Calculated properties

Task: estimate the PBE result for a neutral O vacancy in AuCrO2 (R-3m) (28-atom cell).
Answer: M<sub>tot</sub> per cell 21 μB and largest atomic spin magnetic moment 2.852 μB